Calculated properties

Compound, System, Theory, Remark, Shortest Ru–Al bond length [Å], Largest bond length d(Ru–Al) [Å], Shortest Ru–Ru bond [Å], Longest Ru–Ru bond length [Å], r(Ru_surf–C_ads) [Å]
bare RuAl(110), "surface Ru atom (bonded to 6 Al and 4 Ru, and to C of the adsorbate; 0.1 Å above the adsorbate-free surface's top heavy atom; one of 2 alike) beside reacted InMe3 (split into CH3In (on Al and Ru) and 2 × CH3 (on Al and Ru)), coverage 1.00 per nm²", r²SCAN+rVV10, other products may be lower, 2.57, 2.64, 2.94, 3.03, 2.27